Calculated properties

Compound & Space group & Theory & Theoretical energy band gap [eV] \\
\hline
delafossite CuLaO$_2$ & R$\bar{3}$m & DFT (r2SCAN) & 2.7 \\
CsGaO2 & I-42d & hybrid DFT (HSE06) & 5.0 \\
KNaLi12S7 & P-6 & hybrid DFT (HSE06) & 4.8 \\
monoclinic BeK$_2$Si$_4$O$_{10}$ & P2$_1$/c & DFT (r2SCAN) & 5.5 \\